Within r2SCAN meta-GGA, Hf2CP [R3m] is found to have a D_calc of 8.563 g/cm3, a mean nearest-neighbour (NN) spacing of 2.252 Å, a lattice parameter a of 3.699 Å, a c of 19.64 Å and a mean distance d_avg of the 4 nearest atoms from the P site of 2.513 Å.
Within r2SCAN meta-GGA, SnAl2C2 [P-3m1] is found to have a D_calc of 4.720 g/cm3, a mean nearest-neighbour (NN) spacing of 2.187 Å, a lattice parameter a of 3.425 Å, a c of 6.812 Å and a mean distance d_avg of the 12 nearest atoms from the Sn site of 3.044 Å.
Ti3AlC [Pm-3m] (-1.5% biaxial strain in the (001) plane) was studied in r2SCAN meta-GGA, where its D_calc equals 4.290 g/cm3, its mean nearest-neighbour (NN) spacing equals 2.231 Å, its shortest center-to-vertex distance in the Ti coordination polyhedron equals 2.052 Å, its maximum first-shell bond length around titanium equals 2.098 Å and its out-of-plane strain ε⊥ for the (001) orientation equals 0.687 %.
Within r2SCAN meta-GGA, LaSi2 [I4/mmm] is found to have a D_calc of 4.126 g/cm3, a mean nearest-neighbour (NN) spacing of 2.468 Å, a lattice parameter a of 4.374 Å, a c of 8.207 Å and an average distance from the Si site to its first coordination shell of 2.201 Å. In the lab, LaSi2 (α-ThSi2 type, I41/amd) shows a density of 5.05 g/cm³.
Within DFT (PBEsol), Hf4Ni4Sn3Ge [P-43m] is found to have a D_calc of 10.72 g/cm3, a mean nearest-neighbour (NN) spacing of 2.570 Å, a lattice parameter a of 5.975 Å, an average distance from Sn to its 4 nearest neighbors of 2.605 Å and an average distance from Ge to its 4 nearest neighbors of 2.535 Å.
Within DFT (PBEsol), sphalerite (ZnS) (-3% biaxial strain in the (001) plane) is found to have a D_calc of 4.334 g/cm3, a mean nearest-neighbour (NN) spacing of 2.300 Å, a shortest center-to-vertex distance in the Zn coordination polyhedron of 2.300 Å and a maximum first-shell bond length around zinc of 2.300 Å. As measured, unstrained ZnS (cubic, F-43m) has a density of 4.088 g/cm³ (single crystal, 298 K).
zinc-blende Sn0.5Ge0.5 (+3% biaxial strain in the (001) plane) was studied in r2SCAN meta-GGA, where its D_calc equals 5.346 g/cm3, its mean nearest-neighbour (NN) spacing equals 2.684 Å, its shortest center-to-vertex distance in the Sn coordination polyhedron equals 2.684 Å, its maximum first-shell bond length around tin equals 2.684 Å and its out-of-plane strain ε⊥ for the (001) orientation equals -2.599 %.
NaAg2 [Fd-3m] (+1% biaxial strain in the (001) plane) was studied in DFT (PBEsol), where its D_calc equals 6.490 g/cm3, its mean nearest-neighbour (NN) spacing equals 2.928 Å, its shortest center-to-vertex distance in the Na coordination polyhedron equals 3.234 Å, its maximum first-shell bond length around sodium equals 3.411 Å and its out-of-plane strain ε⊥ for the (001) orientation equals -1.026 %.
Within DFT (PBEsol), zinc-blende BP is found to have a D_calc of 3.005 g/cm3, a mean nearest-neighbour (NN) spacing of 1.957 Å, a lattice parameter a of 4.520 Å and a mean distance d_avg of the 4 nearest atoms from the B site of 1.957 Å. Experiment gives it a density of 2.9 g/cm³ (sphalerite, low-temperature form) and a = 4.538 Å.
ordered Al0.75Ga0.25Sb [P-43m] was studied in DFT (PBEsol), where its D_calc equals 4.540 g/cm3, its mean nearest-neighbour (NN) spacing equals 2.661 Å, its lattice parameter a equals 6.155 Å, its average distance from Ga to its 4 nearest neighbors equals 2.657 Å and its average distance from Al to its 4 nearest neighbors equals 2.668 Å.
Within DFT (PBEsol), Ca2PdO3 [Immm] is found to have a D_calc of 5.020 g/cm3, a mean nearest-neighbour (NN) spacing of 2.072 Å, a lattice parameter a of 3.271 Å, a lattice parameter b of 3.898 Å, a c of 12.17 Å and a mean distance d_avg of the 7 nearest atoms from the Ca site of 2.479 Å.
Within DFT (PBEsol), KAg3Br4 [Pm-3m] is found to have a D_calc of 5.636 g/cm3, a mean nearest-neighbour (NN) spacing of 2.929 Å, a lattice parameter a of 5.858 Å, an average distance from Ag to its 6 nearest neighbors of 2.929 Å and an average distance from K to its 6 nearest neighbors of 2.929 Å.